DFT results

Within r²SCAN, Cs2PtF4Cl2 (I4/mmm) is found to have an a-axis lattice constant of 7.055 Å, a density ρ of 4.880 g/cm^3 and an average distance from each atom to its closest neighbor of 2.334 Å.
Within r²SCAN, BaCuAs2 (Cmcm) is found to have a maximum distance from Cu to its first-shell neighbors of 2.588 Å.
Within r²SCAN, Ag2LuBiTe4 (P2/m, monoclinic) is found to have a density ρ of 7.931 g/cm^3, an average distance from each atom to its closest neighbor of 3.042 Å, an a-axis lattice constant of 7.446 Å, a b-axis lattice constant of 4.368 Å, a unit-cell edge length c of 7.587 Å and a β (conventional cell) of 109.6 degrees.
Na3SeO4H (P-43m, cubic) was studied in r²SCAN (remark: doubtful), where its hole effective mass mh* harmonically averaged over directions equals 2.091 m₀.
Ba3Au2Cd2As4 (P-3m1, trigonal) was studied in MACE-MPA-0 (machine-learned potential), where its incompressibility equals 51 GPa.
Within HSE06+BSE, beta-SrBr2 (Fm-3m) is found to have a n at 589 nm including e–h interaction of 2.003.
Within HSE, La2AlSi (Amm2) is found to have a density of electronic states g(E) within roughly 0.2 eV on either side of the Fermi level of 0.722 states/eV per atom and an average Fermi velocity of 3.254 10⁵ m/s.
Within SevenNet-0 (machine-learned potential), Hf2V3Co (R-3m) (+1% uniaxial strain along [11-20]) is found to have a V/N of 15.8 Å^3/atom.
Within HSE06+D3, CuNCO (Cmcm, orthorhombic) (remark: doubtful: two programs disagree under rVV10) is found to have a V/N of 13.2 Å^3/atom.
Within GGA-PBEsol, Ti3WIn2 (P4/mmm, tetragonal) is found to have a c33 of 148.8 GPa, a c44 of 84.74 GPa, a Drude plasma energy ħω_p averaged over directions of 2.429 eV, an in-plane Drude plasma frequency of 2.709 eV, a direction-averaged resistivity scaling figure of merit (ρ0λ) of 23.12 10⁻¹⁶ Ω m² and an in-plane ρ0 × λ (⊥ c) of 21.46 10⁻¹⁶ Ω m².
Cd4SSe2Te (I-42m, tetragonal) was studied in HISS, where its calculated minimum vertical band gap equals 1.889 eV.
Ag5Li (Pmmm, orthorhombic) was studied in HSE, where its min. optical phonon freq. at Γ (imag. as negative) equals 31.23 cm^-1.